First-principles data

Formula & Space group & Case & Functional & Mean atomic volume [Å3/atom] \\
\hline
Al$_2$BrClSe$_2$ & Pmm2, #25 & -1.2% (001) biaxial strain & PBEsol+D3(BJ) & 20.9 \\
O$_6$Pb$_2$SnTi & I4mm, #107 & under uniaxial strain of +2% in the [100] direction & SevenNet-l3i5 (machine-learned potential) & 13.6 \\
CdHg$_3$SeTe$_4$Zn & Cm, #8 & +0.8% (010) biaxial strain & Stillinger-Weber (force field) & 31.7 \\
Al$_7$Mo$_6$ & R$\bar{3}$m, #166 & under uniaxial strain of +1.6% in the [11$\bar{2}$0] direction & EAM (force field) & 16.3 \\